First-principles data

We ran HSE06 on the (010) surface of La2Al4O9 (Pbam) (ending in La over 2 O and Al, from the bulk band edges) and found that its CBM depth below vacuum is -0.47 eV. We ran r²SCAN+rVV10 on the (110) surface of MgCdGe2As4 (I-4) (ending in As over CdGe, from the bulk band edges) and found that its CBM depth below vacuum is 4.47 eV.